Simulation summary

Within r²SCAN+U, FeAl3O6 in R3 is found to have a pressure increase per kelvin at constant volume and 300 K from r2SCAN+U of 4.25 MPa/K.
MgNiO2 in R-3m was studied in r²SCAN+U, where its pressure increase per kelvin at constant volume and 300 K from r2SCAN+U equals 5.44 MPa/K.